Calculated properties

Mg2Ir5B2As (space group P4/mbm), F substituting for B, 1 in 12 by MS-B86bl (remark: doubtful) -> substitution energy 2.26 eV